Sn4SeTe3 in P4/mmm, on the lattice of Ge4SeTe3 by DFT (LDA) => density of states within about 0.2 eV of the Fermi energy 0.121 states/eV per atom
Mo2N (dimolybdenum nitride) in I4_1/amd, no. 141, biaxial ε_∥ = +1%, (001) plane by DFT-r2SCAN => density of states within about 0.2 eV of the Fermi energy 0.650 states/eV per atom, E(ε) − E(0) 3.472 meV atom⁻¹, mean in-plane stress σ_∥ (positive = tensile) 4.908 GPa
Zn2TiMnO6 in P4/mmm by DFT-PBE (remark: doubtful) => density of states within about 0.2 eV of the Fermi energy 0.110 states/eV per atom, spin polarization P close to the Fermi level 21.48 %
As2 Ga4 N1 P1 in R3m, no. 160, at the lattice parameters of Al4NPAs2 by DFT-r2SCAN => density of states within about 0.2 eV of the Fermi energy 0.058 states/eV per atom
ordered TiS1.5Te0.5 in P3m1, no. 156, at the lattice parameters of Mo2S3Te by DFT-PBE => density of states within about 0.2 eV of the Fermi energy 0.685 states/eV per atom, spin polarization P close to the Fermi level 31.22 %, largest atomic spin magnetic moment 0.424 Bohr magnetons
AgCu in P4/mmm, +3% uniaxial strain along [001] by DFT (LDA) => density of states within about 0.2 eV of the Fermi energy 0.258 states/eV per atom, average Fermi velocity 10.63 10⁵ m/s
VIrSi2 in Pmc21, -1% biaxial strain in the (001) plane by rev-vdW-DF2 => density of states within about 0.2 eV of the Fermi energy 0.502 states/eV per atom
Ag1 Nb1 in P4/mmm, no. 123, biaxial ε_∥ = -1.5%, (001) plane by DFT-PBE => density of states within about 0.2 eV of the Fermi energy 0.851 states/eV per atom, average Fermi velocity 5.824 10⁵ m/s
C1 Ge1 Hf1 Sn1 in R3m, no. 160 by rev-vdW-DF2 => density of states within about 0.2 eV of the Fermi energy 0.379 states/eV per atom, average Fermi velocity 7.061 10⁵ m/s
Au in Fm-3m by DFT-r2SCAN => density of states within about 0.2 eV of the Fermi energy 0.268 states/eV per atom, average Fermi velocity 14.32 10⁵ m/s, modulus of rigidity (Hill average) 19.42 GPa, Hill-averaged Young's modulus 55.93 GPa, Poisson's ratio ν_H in the Hill approximation 0.440, polycrystalline longitudinal sound velocity 3.111 km s⁻¹ [experiment: shear modulus 28 GPa (fcc, 293 K), Young's modulus 78 GPa (isotropic), Poisson's ratio 0.42 (fcc, as drawn), longitudinal speed of sound 3240 m/s (293 K, hard-drawn)]
Br3 Mg2 Pb1 Sb1 in P4/mmm, no. 123, P = 1 GPa by RPBE => density of states within about 0.2 eV of the Fermi energy 0.124 states/eV per atom
Co4 Cu1 Ni3 in Pmmm, no. 47, ε_[010] = +3%, uniaxial by r2SCAN+rVV10 => density of states within about 0.2 eV of the Fermi energy 0.651 states/eV per atom, spin polarization P close to the Fermi level -58.60 %, largest atomic spin magnetic moment 1.966 Bohr magnetons